DFT results

Q: What does r²SCAN give for orthorhombic La₃LuBiSb₃ (Amm2)?
A: The density of states within about 0.2 eV of the Fermi level is 0.091 states/eV per atom.

Measurements on SrO (Fm-3m) at ambient pressure find an electron mass of 0.77 m_e (polaron, Hall mobility).
Task: estimate the r²SCAN result for B2 strontia (at a pressure of 20 GPa).
Answer: mean electron mass 0.46 electron masses

Task: estimate the r²SCAN result for Cd2Y4Au4ZnAgIn6 (Imm2).
Answer: volume 22.2 Å³ per atom

Task: estimate the AM05 result for monoclinic La₄Ru₄AlGa (C2) (-1.2% (100) biaxial strain).
Answer: density of states within about 0.2 eV of the Fermi level 0.541 states/eV per atom